Formula, Space group, System, Theory, Result
h-BN, P63/mmc, +1.2% biaxial strain in the (0001) plane, rev-vdW-DF2, lowest optical phonon at the zone centre (negative if imaginary) 52.65 cm⁻¹
ordered In0.75Al0.25P0.5As0.5, "P3m1, no. 156", uniaxially strained by -1.5% along [1-100], DFT (PBEsol), lowest optical phonon at the zone centre (negative if imaginary) 35.29 cm⁻¹
ordered K0.5Na0.5ZnP, "P4mm, no. 99", at the lattice parameters of RbNaZn2P2, r2SCAN meta-GGA, lowest optical phonon at the zone centre (negative if imaginary) 96.02 cm⁻¹
rhombohedral S, -, pressure: 2 GPa, rVV10, lowest optical phonon at the zone centre (negative if imaginary) 117.4 cm⁻¹
LiCo2Si, "Fm-3m, no. 225", -, WC, lowest optical phonon at the zone centre (negative if imaginary) 259.7 cm⁻¹
ordered CdBeSe0.5Te1.5, "P3m1, no. 156", -, DFT (PBEsol), lowest optical phonon at the zone centre (negative if imaginary) 28.59 cm⁻¹
La2Rh3Ge, "R-3m, no. 166", -3% equibiaxial strain in (0001), HSE06 hybrid DFT, lowest optical phonon at the zone centre (negative if imaginary) 73.10 cm⁻¹
AgPbSeF, P4/nmm, -1.5% biaxial strain in the (001) plane, N12, lowest optical phonon at the zone centre (negative if imaginary) 40.38 cm⁻¹; mean electronic relative permittivity 9.981; long-wavelength refractive index (mean over directions) 3.159
scheelite-type LuVO4, -, pressure: 5 GPa, HSE12s, lowest optical phonon at the zone centre (negative if imaginary) 121.1 cm⁻¹
SrMgZn2Ge2, "P-3m1, no. 164", -, PET-MAD-S 1.6 (machine-learned potential), lowest optical phonon at the zone centre (negative if imaginary) 68.90 cm⁻¹
MoZnAl2, "I-4m2, no. 119", -, HISS, lowest optical phonon at the zone centre (negative if imaginary) 167.1 cm⁻¹
SnPt4S3Se7, "P3m1, no. 156", -, rVV10, lowest optical phonon at the zone centre (negative if imaginary) 17.76 cm⁻¹
Li3H3I2ClBr3, "Cm, no. 8", +1% equibiaxial strain in (001), DFT (PBEsol), lowest optical phonon at the zone centre (negative if imaginary) 26.80 cm⁻¹; mean electronic relative permittivity 3.204; long-wavelength refractive index (mean over directions) 1.790
MgAs2O6, "P-31m, no. 162", uniaxially strained by -2.4% along [11-20], SevenNet-l3i5 (machine-learned potential), lowest optical phonon at the zone centre (negative if imaginary) 169.4 cm⁻¹
Lu2ZrO5, "C2/c, no. 15", -, DFT (PBEsol), lowest optical phonon at the zone centre (negative if imaginary) 84.01 cm⁻¹; mean electronic relative permittivity 4.441; long-wavelength refractive index (mean over directions) 2.107
TiAs, "P-6m2, no. 187", -3% equibiaxial strain in (0001), r2SCAN meta-GGA, lowest optical phonon at the zone centre (negative if imaginary) 259.6 cm⁻¹